Calculated properties

We ran an estimate of Ce³⁺'s light (r2SCAN+U ΔSCF and a learned potential's force constants) on BaHI (space group P4/nmm, no. 129) and found that its estimated Stokes shift of Ce³⁺ is 0.57 eV and its estimated width of each of Ce³⁺'s two emission bands at 300 K is 334 meV.

When Li2BaS2 (space group P-3m1, no. 164) is calculated with an estimate of Ce³⁺'s light (r2SCAN+U ΔSCF and a learned potential's force constants), the estimated Stokes shift of Ce³⁺ is 0.22 eV and the estimated width of each of Ce³⁺'s two emission bands at 300 K is 186 meV.